First-principles data

HSE06-D3(BJ)//r2SCAN+rVV10 predicts that the reaction Ru(dmbd)(CO)3 → Ru(dmbd)(CO)2* + CO (Ru(dmbd)(CO)3 = tricarbonyl(2,3-dimethylbutadiene)ruthenium) at a full inhibitor layer of bis(dimethylamino)dimethylsilane (bound by SiMe2(NMe2)2 + H* → SiC4H12N* + C2H7N; 0.7 per nm²) on methylated a-SiO2 (SiOCH model) with 2.8 Si-CH3 and 1.4 OH per nm² (1.45 nm² supercell) (remark: not checked against measurements; a spectator ligand has slipped on or left its metal; one patch of a glass that a learned potential made; the slab may have a lower form) has a ΔE, separated reactants → separated products of 2.15 eV.